Ga3BP4 [R3m, No. 160] by DFT (PBEsol) => K0 96 GPa
Sc2Au3Ag [P4mm, No. 99] by DFT-LDA (remark: doubtful: it includes the strain energy of another functional's geometry) => formation enthalpy -0.76 eV per atom